* a-SiO₂ (4.1 OH/nm²), reaction [C2H3O2]* + Hf(OtBu)4 → OtBu* + [C2H3O2]Hf(OtBu)3 (Hf(OtBu)4 = tetrakis(tert-butoxo)hafnium) at a full inhibitor layer of acetic acid (bound by AcOH + OH* → C2H3O2* + H2O; 3.4 per nm²), less one molecule per cell,, cell footprint 1.45 nm², gas pressure set to 10 Pa: transition-state theory on HSE06-D3(BJ)//r²SCAN+rVV10 (remark: not checked against measurements; one patch of a glass that a learned potential made; the slab has a lower form; with estimated vibrations) log10 of the rate constant of the reaction from the adsorbed state in s⁻¹ (250 °C) 1.2